DFT results

* the gas-phase reaction [VF4]2 → 2 VF4: CCSD(T)//PBE0-D3(BJ) (remark: not checked against measurements; a ground state's spin is unsure) dissociation enthalpy at 298 K 56.0 kJ/mol
* the gas-phase reaction [AlCl2(NEt2)]2 → 2 AlCl2(NEt2): r2SCAN-D4//PBE0-D3(BJ) (remark: not checked against measurements) dissociation enthalpy at 298 K 273.0 kJ/mol
* gas-phase reaction [AlBr3]2 → 2 AlBr3: ωB97M-V//PBE0-D3(BJ) dissociation enthalpy at 298 K 116.5 kJ/mol, Gibbs energy of reaction at 298 K and 1 bar 64 kJ/mol, Gibbs energy of reaction at 500 K and 1 bar 25 kJ/mol, Gibbs energy of reaction at 700 K and 1 bar -13 kJ/mol
* the gas-phase reaction [YH3]2 → 2 YH3: CCSD(T)//PBE0-D3(BJ) (remark: not checked against measurements) dissociation enthalpy at 298 K 284.7 kJ/mol
* gas-phase reaction [BMe2(NMe2)]2 → 2 BMe2(NMe2): PBE0-D3(BJ) (remark: not checked against measurements) dissociation enthalpy at 298 K 42.9 kJ/mol, reaction entropy at 298 K and 1 bar 267 J/(mol K)
* the gas-phase reaction [BMe2Br]2 → 2 BMe2Br: ωB97M-V//PBE0-D3(BJ) (remark: not checked against measurements; the dimer is a loose pair) dissociation enthalpy at 298 K 15.0 kJ/mol, Gibbs energy of reaction at 298 K and 1 bar -30 kJ/mol, Gibbs energy of reaction at 500 K and 1 bar -66 kJ/mol, Gibbs energy of reaction at 700 K and 1 bar -102 kJ/mol
* gas-phase reaction Nb2Cl10 → 2 NbCl5: CCSD(T)//PBE0-D3(BJ) (remark: not checked against measurements) dissociation enthalpy at 298 K 62.2 kJ/mol
* gas-phase reaction [In(nPr)3]2 → 2 In(nPr)3: PBE0-D3(BJ) (remark: the dimer is a loose pair) dissociation enthalpy at 298 K 29.4 kJ/mol, reaction entropy at 298 K and 1 bar 193 J/(mol K)
* the gas-phase reaction [Sr(NEt2)2]2 → 2 Sr(NEt2)2: PBE0-D3(BJ) (remark: not checked against measurements) dissociation enthalpy at 298 K 225.7 kJ/mol, reaction entropy at 298 K and 1 bar 257 J/(mol K)
* the gas-phase reaction [Ag(OEt)]2 → 2 Ag(OEt): r2SCAN-D4//PBE0-D3(BJ) (remark: not checked against measurements) dissociation enthalpy at 298 K 170.3 kJ/mol
* gas-phase reaction [RhCl(CO)2]2 → 2 RhCl(CO)2: ωB97M(2)//PBE0-D3(BJ) (remark: not checked against measurements) dissociation enthalpy at 298 K 263.0 kJ/mol
* gas-phase reaction Sc2(N(CH3)2)6 → 2 Sc(N(CH3)2)3: r2SCAN+rVV10//PBE0-D3(BJ) (remark: not checked against measurements) dissociation enthalpy at 298 K 249.1 kJ/mol
* gas-phase reaction [SnI2]2 → 2 SnI2: r2SCAN-D4//PBE0-D3(BJ) dissociation enthalpy at 298 K 102.1 kJ/mol
* gas-phase reaction [BaMe2]2 → 2 BaMe2: ωB97M(2)//PBE0-D3(BJ) (remark: not checked against measurements) dissociation enthalpy at 298 K 211.3 kJ/mol
* gas-phase reaction [B(vinyl)3]2 → 2 B(vinyl)3: PBE0-D3(BJ) (remark: not checked against measurements; the dimer is a loose pair) dissociation enthalpy at 298 K 16.8 kJ/mol, reaction entropy at 298 K and 1 bar 148 J/(mol K)
* gas-phase reaction Hf2F8 → 2 HfF4: r2SCAN-D4//PBE0-D3(BJ) (remark: not checked against measurements) dissociation enthalpy at 298 K 97.3 kJ/mol
* the gas-phase reaction [RuCp(CO)2]2 → 2 RuCp(CO)2: PBE0-D3(BJ) (remark: not checked against measurements) dissociation enthalpy at 298 K 208.7 kJ/mol, reaction entropy at 298 K and 1 bar 214 J/(mol K)
* the gas-phase reaction [ZnH(SH)]2 → 2 ZnH(SH): PBE0-D3(BJ) (remark: not checked against measurements) dissociation enthalpy at 298 K 90.7 kJ/mol, reaction entropy at 298 K and 1 bar 162 J/(mol K)
* gas-phase reaction [Zn(NMe2)2]2 → 2 Zn(NMe2)2: ωB97M(2)//PBE0-D3(BJ) (remark: not checked against measurements) dissociation enthalpy at 298 K 158.4 kJ/mol
* gas-phase reaction [BMe2(SMe)]2 → 2 BMe2(SMe): ωB97M-V//PBE0-D3(BJ) (remark: not checked against measurements) dissociation enthalpy at 298 K 34.9 kJ/mol, Gibbs energy of reaction at 298 K and 1 bar -33 kJ/mol, Gibbs energy of reaction at 500 K and 1 bar -77 kJ/mol, Gibbs energy of reaction at 700 K and 1 bar -119 kJ/mol
* gas-phase reaction [ScBr3]2 → 2 ScBr3: r2SCAN-D4//PBE0-D3(BJ) (remark: not checked against measurements) dissociation enthalpy at 298 K 186.5 kJ/mol
* gas-phase reaction Nb2(CH3O)10 → 2 Nb(CH3O)5: PBE0-D3(BJ) (remark: not checked against measurements) dissociation enthalpy at 298 K 128.7 kJ/mol, reaction entropy at 298 K and 1 bar 245 J/(mol K)
* gas-phase reaction [Cu(NMe2)]2 → 2 Cu(NMe2): PBE0-D3(BJ) (remark: not checked against measurements) dissociation enthalpy at 298 K 238.9 kJ/mol, reaction entropy at 298 K and 1 bar 197 J/(mol K)
* gas-phase reaction Al2(CH3)6 → 2 Al(CH3)3: r2SCAN+rVV10//PBE0-D3(BJ) (remark: not checked against measurements) dissociation enthalpy at 298 K 100.4 kJ/mol